First-principles data

Compound & Space group & System & Method & Remark & Result \\
\hline
Ba$_{4}$Hf$_{3}$O$_{10}$ & I4/mmm, No. 139 & uniaxially strained by -2% along [001] & DFT-PBEsol & - & mean electron effective mass 0.48 m_e \\
Fe$_{5}$B$_{2}$ & C2/c, No. 15 & - & DFT-r2SCAN & doubtful & lowest optical phonon at the zone centre (negative if imaginary) 119.1 cm⁻¹ \\